DFT results

At the DFT (PBE) level, Pt3Si (Pnma) shows a ρ of 16.78 g/cm3, a formation energy with respect to competing phases of 29 meV/atom, an atomisation energy per atom of 5.80 eV/atom and a total DOS at the Fermi energy of 0.21 per eV per atom. When it is measured, the density is 17.19 g/cm³ (β, CFe3 type). According to r2SCAN meta-GGA, AlH$_6$Li$_2$Na (Pc) has a ρ of 1.22 g/cm3 and an atomisation energy per atom of 2.48 eV/atom. At the r2SCAN meta-GGA level, CaGeNi$_2$Si (I4mm) shows a ρ of 5.46 g/cm3, a formation energy with respect to competing phases of 14 meV/atom, an atomisation energy per atom of 4.59 eV/atom and a total DOS at the Fermi energy of 0.56 per eV per atom. According to r2SCAN meta-GGA, Gd$_2$O$_7$Os (Cc) has a ρ of 6.22 g/cm3, a formation energy with respect to competing phases of 63 meV/atom and an atomisation energy per atom of 5.92 eV/atom.